Task: estimate the DFT (r2SCAN) result for Fe3Co4 [#139].
Answer: lattice constant a 2.831 Å and cell parameter along the c axis 19.82 Å